Simulation summary

- cyclo[C(CCH)CCHCHCHCH]* → cyclo[CCCHCHCHCH]* + CHC* on the Ru(10-15) surface: r2SCAN+rVV10//rev-vdW-DF2 (remark: not checked against measurements) reaction energy (each species adsorbed separately) -0.04 eV
- amorphous SiO2 with 4.1 OH per nm², reaction [C2H3O2]* + MoF6 → F* + [C2H3O2]MoF5 at a full inhibitor layer of acetic acid (bound by AcOH + OH* → C2H3O2* + H2O; 3.4 per nm²), less one molecule per cell,, 1.45 nm² cell, gas at 10 Pa: transition-state theory on rev-vdW-DF2//r2SCAN+rVV10 (remark: not checked against measurements; from a constrained structure, not a true saddle; one patch of a glass that a learned potential made; the slab has a lower form; with estimated vibrations) Arrhenius activation energy of the reaction from the adsorbed state (400 °C) 0.83 eV, log10 of the rate constant of the reaction from the adsorbed state in s⁻¹ (400 °C) 7.0, log10 of the reverse rate constant in s⁻¹ (400 °C) 1.2, log10 of the reaction probability per collision (400 °C) -9.7
- substitutional defect Cl_S in an unsupported 1T-SnS2 sheet one monolayer thick: hybrid DFT (HSE06) (remark: such sites, shapes and spins missed their lab check) net spin moment (charge +1) 0.0 μB, distance from the Cl atom to its nearest neighbour, Sn (charge +1) 2.76 Å, Bader charge of the Cl atom (charge +1) -0.64 e, net spin moment (charge -1) 0.0 μB, distance from the Cl atom to its nearest neighbour, Sn (charge -1) 2.70 Å, Bader charge of the Cl atom (charge -1) -0.65 e
- gas-phase dissociative ionization e⁻ + Hf(NMe2)(OMe) → Hf(OMe)⁺ + NMe2 + 2 e⁻: B2GP-PLYP-D3(BJ)//ωB97X-D3(BJ) (remark: not checked against measurements) thermochemical threshold energy at 0 K 10.02 eV
- an isolated pair of neutral Cl and Sn atoms, lowest electronic state found, relative to the separate atoms: scalar-relativistic r2SCAN (remark: not checked against measurements) interaction energy (2 Å apart) -2.577 eV, interaction energy (2.2 Å apart) -3.809 eV
- gas-phase reaction Al(CH2CHCH2)Cl2 → Al(CH2CHCH2)Cl + Cl: optB88-vdW//PBE0-D3(BJ) (remark: not checked against measurements) reaction enthalpy at 298 K 456.6 kJ/mol
- c-silicon, iron interstitial defect (Fe(i)), charge +1, spin 3/2, about C3v symmetry, nucleus: Fe with 10 Si at 2.42 to 2.80 Å, part of the defect and with the most spin: hybrid DFT (HSE06) (remark: transition-metal guests' couplings missed their lab check; the orbital term is left out, and may be large) principal ⁵⁷Fe hyperfine value (smallest in size) -9.99 MHz, principal ⁵⁷Fe hyperfine value (middle in size) -16.8 MHz, principal ⁵⁷Fe hyperfine value (largest in size) -16.8 MHz, core-polarization part of the isotropic ⁵⁷Fe hyperfine coupling -29.9 MHz
- interstitial carbon in the asymmetric Σ75 52.2° grain boundary (3 -4 0)/(2 -11 10) of body-centred cubic tungsten, site ranked 43 of 135 from the most stable by a learned potential, 0.66 solute atoms per nm²: DFT (PBEsol) (remark: not checked against measurements) segregation energy from its most stable site in bulk W (negative if bound) -1.68 eV
- OH⁺ + Sn + 2e⁻ fragmentation channel of gas-phase Sn(OH) under electron ionization: CCSD(T)//ωB97X-D3(BJ) (remark: not checked against measurements; an atom's spin-orbit lowering may be too small) thermochemical threshold energy at 0 K 16.64 eV
- a-TiO2 (4.1 OH/nm²), reaction [C6H6N]* + HfCl4 → Cl* + [C6H6N]HfCl3 at a full inhibitor layer of aniline (bound by aniline + OH* → C6H6N* + H2O; 2.7 per nm²), less one molecule per cell,, 1.46 nm² cell: rev-vdW-DF2//r2SCAN+rVV10 (remark: not checked against measurements; one patch of a glass that a learned potential made) reaction energy (from the separated reactants to the separated products) 0.36 eV
- F-43m SiGe host with gallium incorporated at 3.7% of the silicon lattice positions (8.7×10²⁰ cm⁻³), ordered alloy, periodic array of neutral dopants, at the undoped r2SCAN lattice, no spin-orbit coupling: LAK on r2SCAN geometries (remark: the same calculation in HSE06 missed its lab check) calculated change in the band gap on doping (between the host-like band edges) -0.095 eV
- amorphous InGaZnO4 generated with a cooling rate of 3 K/ps, In atom (neighbours O at 2.00, 2.01, 2.11, 2.35 and 2.58 Å; nearest metal In at 3.36 Å; 4.61 Å from the defect) at an O vacancy (charge +1; the missing O was bonded to 3 Ga; nearest metals Ga at 1.9 Å, Ga at 1.9 Å, Ga at 2.2 Å, Ga at 2.9 Å and Zn at 3.4 Å): LAK on r2SCAN geometries (remark: a learned potential made the glass; this form is never the stable one in HSE06) net s spin on the atom (in its PAW sphere) -0.001 electrons, net p spin on the atom (in its PAW sphere) -0.001 electrons, net d spin on the atom (in its PAW sphere) 0.000 electrons
- amorphous multicomponent oxide with In, Ga and Zn cations in a mole ratio of 2:1:1, metal with a share of the trapped electrons at interstitial H (charge -1; with two electrons trapped on metals): DFT (r2SCAN) (remark: such values missed their lab check, which had only other elements; a learned potential made the glass; most sites may ionize in a larger cell; some sites aren't minima in HSE06; most sites include a lasting rearrangement of the glass; most sites are probably less stable than at charge +1) size of the quadrupole coupling C_Q of ¹¹⁵In (mean over the 7 sites where it's bonded to 5 O) 238 MHz
- H3PO4-assisted hydrolysis of the Si–N bond in the SiCN cluster model Si(CH3)3-NHSiH3 in aqueous solution, 3 further explicit waters, etchant at 1 mol/L, an alternative to the lowest path found, associative path: PBE0-D3(BJ)/SMD//B3LYP-D4 (remark: this method missed its lab check; ωB97M-V's Si-N barriers are far below those from measured etch rates) Gibbs energy barrier at 25 °C (largest rise from the reactants or any minimum reached first) 54.0 kJ/mol
- amorphous In-Ga-Zn oxide (In:Ga:Zn = 1:2:1), O atom (bonded to 1 In and 2 Ga; 3.50 Å from the defect) at an O vacancy holding one H (charge +1; as H on metal; the missing O was bonded to 1 In, 2 Ga and 1 Zn; nearest metals Ga at 1.8 Å, Ga at 2.1 Å, In at 2.2 Å, Zn at 2.4 Å and Zn at 3.6 Å): DFT (r2SCAN) (remark: such values missed their lab check; a learned potential made the glass) quadrupole coupling C_Q of ¹⁷O 6.53 MHz, field-gradient asymmetry η 0.20
- wurtzite Al0.75Sc0.25N with Si on 6.25% of the cation sites and compensating vacancies on 2.08% of the cation sites, stress-free, one quasi-random Al32Sc12Si3N48 cell: r2SCAN+rVV10 mean Born effective charge of Al (perpendicular to c) 2.62 e, mean Born effective charge of Al (along c) 2.73 e, mean Born effective charge of Sc (perpendicular to c) 3.00 e, mean Born effective charge of Sc (along c) 3.29 e, mean Born effective charge of Si (perpendicular to c) 3.20 e, mean Born effective charge of Si (along c) 3.39 e
- gas-phase dissociative electron attachment e⁻ + YCl2(NHMe) → YCl2⁻ + NHMe: r2SCAN-D4//ωB97X-D3(BJ) (remark: not checked against measurements) thermochemical threshold energy at 0 K 2.65 eV
- cadmium (No. 194), (0001) I3 (T2) stacking fault: LDA on r2SCAN geometries (remark: not checked against measurements) fault energy 62.8 mJ/m²
- C11b MoSi2 with Ti substituted on Mo sites at the (112)[1-10] symmetric tilt grain boundary, one solute atom per 0.82 nm²: DFT (r2SCAN) (remark: not checked against measurements) Rice-Wang change in the work of separation per solute atom (negative if embrittling) (solute at its most stable site on either fracture surface) 0.12 eV, change in the work of separation per area (solute at its most stable site on either fracture surface) 0.02 J/m², free-surface segregation energy from a substitutional site in bulk MoSi2 (negative if bound) (solute at its most stable site on either fracture surface) -0.84 eV
- gas-phase dissociative electron attachment e⁻ + ZrCpMe2 → ZrMe2⁻ + Cp: B2GP-PLYP-D3(BJ)//ωB97X-D3(BJ) (remark: not checked against measurements; spin-contaminated) thermochemical threshold energy at 0 K 4.12 eV
- polar orthorhombic (Pca21) HfO2 with Mg on 3.12% of the cation sites and compensating vacancies on 1.56% of the O sites, (111) film at +2% biaxial strain, one quasi-random Hf31MgO63 cell, uniform polarization reversal with the polar and spacer layers swapping roles: DFT (r2SCAN) (remark: not checked against measurements; another path to the same state is lower) switching barrier 42.0 meV per formula unit
- TaSi2 (P6222), Na migration by the vacancy mechanism, on Si's site, paired with a vacancy of Si: DFT (r2SCAN) (remark: not checked against measurements) solute-vacancy binding energy (positive if they attract) 0.58 eV
- hydroxylated monoclinic HfO2(-111) slab with a terminal OH density of 2.3 nm⁻² and a bridging OH density of 2.3 nm⁻², reaction SiMe3(NMe2) → SiMe3* + NMe2* (with further changes of bonds; SiMe3(NMe2) = (dimethylamino)trimethylsilane), 1.31 nm² cell, gas at 10 Pa: transition-state theory on ωB97M-V//r2SCAN+rVV10 (remark: r2SCAN+rVV10 missed its lab check on sticking probabilities; a lower path may exist; with estimated vibrations) log10 of the rate constant of the reaction from the adsorbed state in s⁻¹ (250 °C) 0.9
- B out-diffusion at the Rh(111) surface, 1.8 B atoms/nm², from its most stable site up to 2.15 Å deep to that on the surface: BEEF-vdW + harmonic transition-state theory on rescaled rev-vdW-DF2 geometries and vibrations (remark: not checked against measurements) log10 of the rate constant in s⁻¹ (200 °C) -3.1, log10 of the rate constant in s⁻¹ (300 °C) -0.2, log10 of the rate constant in s⁻¹ (400 °C) 1.8